DFT results

Task: estimate the r2SCAN+SOC result for Rh4CuAl5 [P4/mmm, No. 123].
Answer: density of states within about 0.2 eV of the Fermi level 0.227 states/eV per atom

Task: estimate the HSE06 result for Sc4NiCu2Ga(11-20) surface [R-3m, No. 166] (6.8 Å thick film).
Answer: calculated band gap 0.0 eV

Task: estimate the HSE06 result for a neutral He interstitial in LuBiO4 [C2/c] (24-atom cell, from the pure elements).
Answer: formation energy 1.0 eV

Task: estimate the PBEsol result for Ag substituting for Pt (next to 2 Al, 4 Pt, 4 Sc and 1 Si) in Sc2Pt4AlSi [Amm2] (1 in 24).
Answer: substitution energy 1.5 eV